corundum (alumina), N_i defect, charge 0, spin 1/2, about C1 symmetry, nucleus: Al with 6 O at 1.72 to 1.98 Å, 2.51 Å from the atom with the most spin by HSE06 hybrid DFT => quadrupole coupling eQVzz/h of ²⁷Al -15.5 MHz, field-gradient asymmetry η 0.27, net spin on the atom (in its Voronoi cell) 0.004 electrons, net s spin on the atom (in its PAW sphere) 0.001 electrons, net p spin on the atom (in its PAW sphere) 0.002 electrons, net d spin on the atom (in its PAW sphere) 0.003 electrons